r²SCAN+D3(BJ)-ATM predicts that Rb substituting for K in perovskite KVF3 (space group Pm-3m) (1 in 8) (remark: not the ground state) has a total magnetization of the cell of 24 μ_B and a largest atomic spin magnetic moment of 2.410 μ_B.
r2SCAN meta-GGA gives a neutral vacant niobium site in Ba2NbN3 (space group #15) (supercell size: 24 atoms) a total magnetization of the cell of 5 μ_B.
r²SCAN+rVV10 predicts that calcium incorporated on the titanium sublattice (site 1 of 2) in BTO (space group #20) (site fraction 1/6) (remark: doubtful) has a total magnetization of the cell of 2 μ_B and a largest atomic spin magnetic moment of 0.496 μ_B.
r²SCAN+D3(BJ) predicts that ruthenium incorporated on the scandium sublattice (site 2 of 3) in monoclinic scandia (site fraction 1/12) has a total magnetization of the cell of 1 μ_B and a largest atomic spin magnetic moment of 0.721 μ_B.